Calculated properties

With harmonic transition-state theory on optB88-vdW//rev-vdW-DF2, we obtain for the reaction Mo(PhEt)2* + O* → Mo(cyclo[C(CHCH3)CHCHCHCHCH])(PhEt)* + OH* on Mo(110) precovered with 9.1 O per nm² (1.75 nm² cell, PhEt: ethylbenzene) (remark: the same calculation in rev-vdW-DF2 missed its lab check on clean surfaces' barriers; includes a transfer of charge that depends on the cell, and is probably overstated; may be too fast, as any rise to the separated fragments isn't counted) a log10 of the forward rate constant in s⁻¹ (200 °C, per site at unit coverages) of -11.4, a log10 of the forward rate constant in s⁻¹ (300 °C, per site at unit coverages) of -7.3 and a log10 of the forward rate constant in s⁻¹ (400 °C, per site at unit coverages) of -4.4.

Calculations on tetragonal tin monophosphide with RPBE + Boltzmann transport (remark: the same calculation in r2SCAN missed its lab check) yield an electron mean free path at 295 K, as ρλ over the phonon-limited resistivity (along a) of 12.1 nm, an electron mean free path at 295 K, as ρλ over the phonon-limited resistivity (along c) of 12.0 nm, a current-weighted electron mean free path at 295 K (along a) of 12.5 nm and a current-weighted electron mean free path at 295 K (along c) of 11.4 nm.

Calculations on the reaction MgCl2(CO)* + 2 H* (on O) → Mg vacancy holding 2 H + MgCl2(CO)(g) at a top Mg atom (originally bonded to 5 O) on bare (100) facet of MgO (1.41 nm² cell) with ωB97M-V//r2SCAN+rVV10 (remark: not checked against measurements; a state may be metastable) yield a desorption energy of the etch product of 2.76 eV.

With HSE06-D3(BJ)//r2SCAN+rVV10, we obtain for the reaction [C2F3O2]* + Ru(EtCp)2 → EtCp* + [C2F3O2]Ru(EtCp) (Ru(EtCp)2 = bis(ethylcyclopentadienyl)ruthenium) at a full inhibitor layer of CF3COOH (bound by CF3COOH + OH* → C2O2F3* + H2O; 3.4 per nm²) on amorphous SiO2 surface bearing 4.1 OH groups per nm² (1.45 nm² cell) (remark: not checked against measurements; from a constrained structure, not a true saddle; one patch of a glass that a learned potential made; the slab has a lower form) a transition-state energy (relative to the separated reactants) of 3.05 eV.

Calculations on gaseous Zr(iBu)(NMe2)3 with PBE0-D3(BJ) yield a dipole moment of 1.65 D, a HOMO energy of -5.89 eV, a calculated HOMO-LUMO gap of 5.57 eV, a zero-point energy of 954.7 kJ/mol, a standard entropy at 298 K of 646 J/(mol K) and a harmonic wavenumber of the strongest infrared band of 2967 cm-1.

With rev-vdW-DF2, we obtain for CHC on the (111) surface of rhodium precovered with 4.0 nitrogen atoms per nm² (1.01 nm² cell) a net Bader charge on the adsorbate of -0.39 e, a work function change on adsorption of -0.26 eV and a highest harmonic wavenumber of the adsorbate of 3148 cm-1.

With DFT (r2SCAN), we obtain for 4H-SiC (P63mc) with P on 1.56% of the C sites (7.6×10²⁰ cm⁻³) (periodic array of neutral dopants, site beside 4 Si (hexagonal), at the undoped r2SCAN lattice, site symmetry 3m) (remark: not checked against measurements; another form is close in energy, and other methods may prefer it) a mean nearest-neighbor distance of P of 2.146 Å, a shortest nearest-neighbor distance of P of 2.143 Å, a longest nearest-neighbor distance of P of 2.155 Å, a displacement of P from the lattice site of 0.00 Å, a mean nearest-neighbor distance of the replaced atom in the undoped host of 1.886 Å and a mean linear lattice strain if the cell were freed of 0.313 %.

Calculations on the reaction In(CH3)3(g) → In(CH3)2* + CH3* (dissociative adsorption; In(CH3)2 goes to the N atom and CH3 to the Al atom) at two bonded surface atoms (bare Al and bare N) on AlN(10-10) surface without adsorbates (1.23 nm² cell) with rev-vdW-DF2//r2SCAN+rVV10 (remark: not checked against measurements) yield a reaction energy (from the separated reactants to the product) of -2.34 eV.

With hybrid DFT (HSE06), we obtain for N-decorated O vacancy near the interface of amorphous Al2O3 on amorphous SiO2 (1.2 Å into the amorphous Al2O3 from interface 1) (remark: one site in one model) a net spin moment (charge state +2) of 1 μB, a length of the N atom's shortest bond, to O (charge state +2) of 1.369 Å, an intrinsic atomic orbital (IAO) charge of the N atom (charge state +2) of -0.33 e and a largest Hirshfeld spin of one atom, on N (charge state +2) of 0.63 μB.

With LDA on r2SCAN+rVV10 geometries, we obtain for an isolated slab with 8 metal-atom layers built from bulk P42/nmc ZrO2 in the (100) orientation (indexed on a 3.6 × 3.6 × 5.2 Å cell, with 3 × (O replaced by NH) on each face per 37 Å² cell) (remark: not checked against measurements; it may have no barrier to the lower form; rough, as the bare film leaves this phase; only metastable) an energy change from the bare film (per O replaced by NH, taking up NH3 and giving off H2O, negative if favorable) of 1.072 eV.

With ωB97M-V//ωB97X-D3(BJ), we obtain for the gas-phase dissociative electron attachment e⁻ + Mo(NtBu)(NH2)2 → Mo(NtBu)(NH2)⁻ + NH2 (remark: not checked against measurements; a ground state's spin is unsure) a thermochemical threshold energy at 0 K of 2.60 eV.

With r2SCAN+rVV10, we obtain for one H2O molecule in amorphous SiC:H dielectric whose H atomic fraction is 42% (represented by Si40C44H60) (at one cell's bottleneck, in a ring of 9 Si and 9 C atoms, centred 1.53 Å from the nearest atom of the undisturbed glass, closest contact H to H 1.79 Å) (remark: not checked against measurements; the glass is a bond-switching model) a barrier to permeation (highest point of the easiest path through the glass, relative to the free gas) of 0.95 eV, a barrier to diffusion (highest point of the easiest path through the glass, relative to the lowest site) of 1.43 eV and a zero-point correction to the barrier to permeation of 0.11 eV.

Calculations on N on O's site in amorphous InGaZnO4 (cooled at 270 K/ps) (at an O site originally bonded to Ga at 1.87 Å, Ga at 1.92 Å, In at 2.18 Å, Zn at 2.22 Å, Fermi level at the conduction band minimum, against ½N2 and ½O2) with hybrid DFT (HSE06) (remark: a learned potential made the glass; not checked against measurements, and a related check on crystals missed; a single hole may be bound too weakly; one site in one model; may include the glass's own relaxation) yield a formation energy (charge 0) of 4.84 eV.

Calculations on polar orthorhombic HfO2 (space group Pca2_1) with 6.25% of the cations replaced by In and 6.25% by Nb (stress-free, one quasi-random Hf28In2Nb2O64 cell, single domain, axis 1 the long one and 3 along the polarization as counted from fluorite) with DFT-LDA (remark: not checked against measurements) yield a piezoelectric constant e33 of -1.49 C/m², a piezoelectric constant e31 of -1.52 C/m², a piezoelectric constant e32 of -1.37 C/m², a piezoelectric constant e15 of -0.19 C/m² and a piezoelectric constant e24 of 0.72 C/m².

Calculations on aqueous [Ru(H2PO4)2(H2O)4]⁺ (octahedral, doublet, ligand bound by 2 phosphoryl O, protonated at phosphoryl O ×4; ligand, in any protonation state: phosphate) with ωB97M-V/SMD//B3LYP-D4 with no outer waters yield an intrinsic atomic orbital charge on Ru of 1.40 e, a mean intrinsic atomic orbital charge per H2PO4 ligand of -0.58 e, a mean intrinsic atomic orbital charge per water ligand of 0.19 e, an intrinsic atomic orbital charge on the most positive H of 0.452 e and a spin population on Ru of 0.91.

Calculations on a ferroelectric o-phase (Pca21) ZrO2 (001) layer between two grounded Pt (111) contacts (8 cation planes thick, fcc Pt strained to fit the film, abrupt single-domain model, polarization counted from cubic fluorite) with PBEsol in Quantum ESPRESSO on r2SCAN+rVV10 geometries (remark: not checked against measurements; the electrode is strained by up to 5.3%; an electrode reconstructed) yield an out-of-plane electric field in the film (negative if it opposes the polarization) of 0.5 MV/cm.

Calculations on Ge (Fd-3m) (in shear on (111) along [-1-12], other stresses relaxed) with RPBE (remark: the same calculation in r2SCAN missed its lab check; in r2SCAN an instability sets in before the peak) yield an ideal shear strength (first peak of the true stress) of 7.27 GPa.

Calculations on an I atom (bonded to Al; one of 3 alike) of gaseous aluminium triiodide (AlI3) (isolated molecule) with r2SCAN on r2SCAN+rVV10 geometries yield a Bader charge of I (ground state) of -0.69 e and a Bader charge of I (with the core hole, counting its charge) of 0.07 e.

Calculations on a Pd vacancy in PdAl (P213) with RPBE + dilute-defect thermodynamics with r2SCAN vibrations (remark: the same calculation in r2SCAN missed its lab check on diffusion in compounds) yield a log10 of the equilibrium concentration per lattice site at 400 °C (stoichiometric crystal) of -10.5, a log10 of the equilibrium concentration per lattice site at 400 °C (0.2 at.% excess Al) of -6.9 and a log10 of the equilibrium concentration per lattice site at 400 °C (0.2 at.% excess Pd) of -14.1.

With DFT (r2SCAN), we obtain for an In atom (bonded to 6 O; 3.36 Å from the defect) at interstitial H (charge -1; as H on metal; nearest metals In at 1.9 Å, In at 2.0 Å, Ga at 2.8 Å, Ga at 3.2 Å and In at 3.4 Å) in In-Ga-O in the amorphous phase (In:Ga at. ratio 3:1) (remark: such values missed their lab check, which had only other elements; a learned potential made the glass; usually not the lowest form at this charge) a quadrupole coupling C_Q of ¹¹⁵In of 159 MHz and a field-gradient asymmetry η of 0.73.

With ωB97M-V with measured sublimation enthalpies and rev-vdW-DF2's formation energy of the solid, we obtain for the reaction 5 Al(C2H5)3(g) + TiI4(g) → TiAl(s) + 4 Al(C2H5)2I(g) + 7/2 C2H4(g) + 7/2 C2H6(g) (remark: this method missed its lab check) a reaction enthalpy at 298 K of -1.60 eV.

With DFT (r2SCAN), we obtain for Si at the Σ5 (210)[001] symmetric tilt grain boundary in fcc Cu (substituting for Cu, 1.17 solute atoms per nm²) a shortest Si-Cu distance of 2.24 Å, a Bader charge of the Si solute of 0.17 e and an expansion normal to the boundary, relative to the clean one of 0.02 Å.

Calculations on Si on the Hf site in zircon-type hafnium silicate (in its lowest form at each charge) with hybrid DFT (HSE06) (remark: the supercell may bias an open shell's anisotropy; it may have changed its form; a charge isn't stable at this strain; not checked against measurements) yield a transition level above the valence band top at -2% biaxial strain in the (001) plane (-1/-2) of 5.810 eV.

Calculations on [VCl2(H2O)4] (solvent: water) (octahedral, quartet) with B3LYP-D4/C-PCM with no outer waters yield a highest harmonic wavenumber of 3824 cm-1.

Calculations on an O atom (bonded to 2 Si at 1.62 to 1.63 Å with an angle of 145°; 2.6 Å from the defect's centre; 1.5 Å into the amorphous SiO2 from the interface) at an O vacancy with added F (charge +1; 1.8 Å into the amorphous SiO2 from the interface) in a stack of SiO2 on strained Si0.75Ge0.25(001) lattice-matched in plane to Si with r2SCAN ΔSCF on HSE06 geometries (remark: atoms' shifts narrowly missed their lab check; one small model of the interface; the alloy is an ordered stand-in) yield a core-level O 1s binding-energy shift (relative to the same atom without the defect) of 0.93 eV.

With DD-RSH-CAM, we obtain for an interstitial K atom in 4H-silicon carbide (remark: the carriers may be the host's own; a lower state may be missing; a further charge may be stable; this method missed its lab check) an only stable charge of 1 e.

With PBEsol on rescaled r2SCAN geometries (VASP), we obtain for Si solute atom at an P lattice site, coherent TB on (111), in indium phosphide (InP) (F-43m) (a rotation twin, charge -1, relative to its site in the bulk on the polar fault's lower-energy side) (remark: not checked against measurements; uncertain by about 0.005 eV from the potential step across the fault) a site energy (1.3 Å from the fault's middle towards the cation face, in hexagonal stacking) of 0.023 eV and a site energy (2.1 Å from the fault's middle towards the anion face, in cubic stacking) of 0.006 eV.

Calculations on the process e⁻ + MoO(NH2)2 → MoO(NH2) + NH2⁻ (dissociative attachment, gas phase) with CCSD(T)//ωB97X-D3(BJ) (remark: not checked against measurements; some of this molecule's thresholds have a large triples correction; a ground state's spin is unsure) yield a thermochemical threshold energy at 0 K of 3.01 eV.

With DFT (PBEsol), we obtain for the Ru(0001)/TaN(111)/Ru(0001) junction with an 7-atomic-plane, Ta-terminated rock-salt TaN spacer between hcp Ru electrodes (listed from the bottom up, matched at 4:3:4 surface cells, strained by up to 0.3%, each crystal's close-packed rows turned from the last one's by 30° then 30°) (remark: the same calculation in r2SCAN missed its lab check; an idealized interface) a work of adhesion (between the TaN and the upper Ru) of 6.07 J/m².

Calculations on the gas-phase reaction Hf(NMe2)3(NEt2) → Hf(NHEt)(NMe2)3 + C2H4 with r2SCAN-D4//PBE0-D3(BJ) (remark: not checked against measurements) yield an activation enthalpy at 298 K (one step) of 264.0 kJ/mol.

Calculations on an In atom (bonded to 6 O; 3.97 Å from the defect) at an O vacancy holding one H (charge -1; as H on metal; the missing O was bonded to 3 In and 1 Zn; nearest metals In at 1.7 Å, In at 2.1 Å, In at 2.5 Å, In at 2.7 Å and Zn at 3.7 Å) in amorphous multicomponent oxide with In, Ga and Zn cations in a mole ratio of 3:1:2 with LAK on r2SCAN geometries (remark: such values missed their lab check, which had only other elements; a learned potential made the glass; it may ionize in a larger cell; metals trap two of the electrons, and in HSE06 such forms are almost never as stable as charge +1) yield a quadrupole coupling C_Q of ¹¹⁵In of -263 MHz.

With LAK + Boltzmann transport with a constant mean free path, we obtain for Hf2Al3 (Fdd2) (r2SCAN structure, axes c < a < b) (remark: the same calculation in r2SCAN missed its lab check) an ordinary weak-field Hall coefficient at 295 K (negative if electron-like) (field along a) of 4.17 ×10⁻¹⁰ m³/C, an ordinary weak-field Hall coefficient at 295 K (negative if electron-like) (field along b) of 2.75 ×10⁻¹⁰ m³/C, an ordinary weak-field Hall coefficient at 295 K (negative if electron-like) (field along c) of 5.44 ×10⁻¹⁰ m³/C and an ordinary weak-field Hall coefficient at 295 K (negative if electron-like) (averaged over directions) of 4.12 ×10⁻¹⁰ m³/C.